{"compound": "cubic AlAs", "space_group": "F4̄3m, #216", "system": "[100] tensile test at a constant confining pressure of 4 GPa, other stresses relaxed, stress and strain measured from the hydrostatically compressed state", "method": "r2SCAN meta-GGA", "length of the most stretched Al–As bond at 0% tensile strain [Å]": 2.419, "length of the most stretched Al–As bond at 1% tensile strain [Å]": 2.421, "length of the most stretched Al–As bond at 2.5% tensile strain [Å]": 2.425, "length of the most stretched Al–As bond at 5% tensile strain [Å]": 2.433, "length of the most stretched Al–As bond at 7.5% tensile strain [Å]": 2.444, "length of the most stretched Al–As bond at 10% tensile strain [Å]": 2.455}